When ordered BaGa0.5Al0.5 (No. 160) (biaxial ε_∥ = +3%, (0001) plane) is calculated with LDA, the calculated band gap is 0.00 eV.